DFT results

Formula  Space group  Case  expt.  Theory  Calculated band gap [eV]
Al1 Rh1 Ru1 Ti1  P4mm  -  -  DFT (LDA)  0.00
C49 TiSi2  Cmcm  +4.5% uniaxial strain along [001], other dimensions held  unstrained TiSi2 (C49, Cmcm): band gap = 0 eV (metallic, no gap)  DFT-HSE06  0.00
Hf1 Nb1 Se3 Te1  P3m1  -  -  LDA+SOC  0.00
Ag1 Ga2 La1 Zn1  F222  -  -  DFT (LDA)  0.00